{"formula": "tetragonal TiW4", "sg": "I4/m", "xc": "MS-PBEl", "remark": "doubtful: it includes the strain energy of another functional's geometry", "formation energy [eV atom⁻¹]": -0.1}
{"formula": "Zr4CoIrPt2Cu4Al4", "sg": "I-42m", "xc": "r2SCAN+rVV10", "formation energy [eV atom⁻¹]": -0.7}
{"formula": "tetragonal HfNi4P2", "sg": "P42/mnm", "xc": "DFT-PBEsol", "formation energy [eV atom⁻¹]": -0.9}
{"formula": "orthorhombic PtOF2", "sg": "Pca21", "xc": "r2SCAN+D3(BJ)", "formation energy [eV atom⁻¹]": -1.1}